Calculated properties

## ScF3(100) at its sixfold site, reaction Sc* + 3 F* + 3 SiI4(g) → Sc vacancy + ScI3(g) + 3 SiFI3(g) at a top Sc atom (originally bonded to 6 F), 1.62 nm² cell
ωB97M-V//r²SCAN+rVV10 results
remark: r2SCAN+rVV10 missed its lab check on which materials etch; includes a rearrangement of the surface; the vacancy's form may be peculiar to r2SCAN+rVV10
ΔE_overall per atom removed: 3.60 eV